Simulation summary

Formula	Symmetry	Case	Functional	Result
Zr<sub>3</sub>NbFe<sub>8</sub>	P-4m2, No. 115	(110) surface	r2SCAN+rVV10	work function 3.72 eV
Hf<sub>2</sub>MnZn<sub>3</sub>	R-3m, No. 166	-	r2SCAN meta-GGA	largest atomic moment 3.50 μB; magnetisation 0.09 T; size of the spin polarisation at Fermi level 5 %; lead of parallel spins over the best other order -184.6 meV per magnetic atom